DFT results

Calculations on OsTe2 (Pa-3) with r2SCAN+rVV10 yield a shear modulus of 101 GPa and a Young's modulus of 245 GPa.
Calculations on CsSc12Hf8B4S18 (Pmm2) with r2SCAN+rVV10 yield a mean surface energy of the equilibrium shape of 0.61 J/m², a share of the equilibrium shape on its main form of face of 69 %, a flatness of the equilibrium shape of 4.06, an elongation of the equilibrium shape of 1.02, a sphericity of the equilibrium shape of 0.64 and a formation energy of a 5 nm particle of -1.704 eV per atom.
With r²SCAN, we obtain for CsY14Ge12Te2 (Immm) a bulk modulus of 64 GPa.
With r2SCAN+rVV10, we obtain for CsMgSiTe3 (Pbcn) a net moment of 0.00 μB/atom.
With r²SCAN, we obtain for MgNi18Pt33Ag8 (P-3m1) a volume of 14.4 Å³/atom.
With r²SCAN, we obtain for AgWO3 (Pm-3m) a shear modulus of 78 GPa and a Young's modulus of 213 GPa.
With r²SCAN, we obtain for PtTi9O20 (I-4) a volume of 11.5 Å³/atom.
With r²SCAN, we obtain for ZrTi35N42 (P1) a density of 4.92 g/cm³, an energy above competing phases of 52 meV/atom, a cohesive energy of 6.54 eV/atom and a states at Fermi level of 0.17 per eV per atom.
With HSE06, we obtain for ZnAl2P2S (Pca21) a computed band gap of 3.17 eV.
Calculations on Ti2IrO6 (P42/mnm) with GGA-PBEsol yield a volume of 10.4 Å³/atom.
With r²SCAN, we obtain for HfZr4Ge3 (I4/mcm) a lowest plasma frequency of any direction of 1.80 eV, a highest plasma frequency of any direction of 3.31 eV, a plasma frequency along a of 1.80 eV, a plasma frequency along b of 1.80 eV, a plasma frequency along c of 3.31 eV and a root-mean-square Fermi velocity of 2.96 10⁵ m/s.
With G0W0 from r2SCAN (with r2SCAN's spin-orbit coupling added), we obtain for BaPbHf2O6 (R3) a computed least direct gap by G0W0 with spin-orbit coupling of 5.07 eV and a computed excess of the least direct gap over the band gap by G0W0 with spin-orbit coupling of 0.03 eV.
With HSE06, we obtain for kusachiite (Bi2CuO4) an energy of formation of -1.02 eV/atom.
With RPBE, we obtain for the (001) surface of CsKAl2Si2 (P4mm) (remark: relaxed again to a c axis 22% longer than its try's) an adsorption energy of H by RPBE of 0.19 eV, an adsorption energy of OH by RPBE of -0.34 eV and an adsorption energy of H less that of OH by RPBE of 0.53 eV.
With r²SCAN, we obtain for Ta4CN3 (P63/mmc) a density of 14.84 g/cm³, a cohesive energy of 7.80 eV/atom and a states at Fermi level of 0.361 per eV per atom.
Experiment gives Cd2Nb2O7 (cubic, Fd-3m) a density of 6.28 g/cm³ (298 K). With r²SCAN, we obtain for Cd2Nb2O7 (I41md) a density of 6.16 g/cm³, an energy above competing phases of 11 meV/atom and a cohesive energy of 5.52 eV/atom.
Calculations on the (001) surface of Y3Ge5Br (Pmmn) with GGA-PBEsol yield a work function of 3.38 eV.
With r2SCANh, we obtain for SrSnO3 (I4/mmm) a net moment of 0.00 μB/atom.
With r2SCAN+rVV10, we obtain for ordered CsTe0.5Se1.5 (P213) a bulk modulus of 15 GPa.
Calculations on CuGe2N3 (Cmc21) with HSE06 yield a computed least direct gap of 1.74 eV and a computed band gap with spin-orbit coupling of 1.51 eV.
With r2SCANh, we obtain for Bi2MgTe4 (C2/m) a volume of 34.4 Å³/atom.
With r2SCAN+U, we obtain for NiRe2O8 (P-3m1) (element: O) an energy of a vacancy of O in a face of 3.78 eV.
Measurements on HfO2 (phase not stated) find a formation enthalpy of -1094 kJ/mol. Calculations on HfO2 (P-3m1) with r²SCAN yield an energy of formation of -3.51 eV/atom.
With r²SCAN, we obtain for Hf2OsCd (P4/nmm) a volume of 19.3 Å³/atom.
With HSEsol, we obtain for Ba8O(O2)7 (I4mm) a net moment of 0.00 μB/atom.
Calculations on the (101) surface of olivine LiMnPO4 with r2SCAN+U yield a surface energy of 0.73 J/m2.
Calculations on ZnIBr (Pmmn) with rev-vdW-DF2 yield an energy of formation of -0.71 eV/atom.
With r2SCAN+rVV10, we obtain for Pd2Ta5Mo2N6 (P3m1) a density of 13.36 g/cm³, an energy above competing phases of 54 meV/atom, a cohesive energy of 7.10 eV/atom and a states at Fermi level of 0.31 per eV per atom.
Calculations on CsDyTe4 (P4/nbm) with r2SCAN+rVV10 (remark: 4f levels left out) yield a computed band gap of 0.33 eV.
With r²SCAN, we obtain for AuInSe2 (R-3m) a volume of 27.6 Å³/atom.
Calculations on ZnGaON (R3m) with r2SCAN+rVV10 yield a shear modulus of 75 GPa and a Young's modulus of 197 GPa.
Calculations on Hf3TaSi4As4 (P4mm) with r²SCAN yield a density of 9.07 g/cm³, an energy above competing phases of 11 meV/atom, a cohesive energy of 5.47 eV/atom and a states at Fermi level of 0.28 per eV per atom.